At the PBEsol ΔSCF on r²SCAN geometries level, a substitutional F impurity at the O site paired with antisite N on the O sublattice (FO–NO) in sinoite (Si$_{2}$N$_{2}$O) (charge 0, atom: Si with 4 N at 1.62 to 1.79 Å, 1.6 Å from the defect) (remark: such values missed their lab check; the frozen core may make Si's shifts 10 to 20% too large) shows a core-level Si 2p binding-energy shift (relative to the perfect crystal) of -1.17 eV.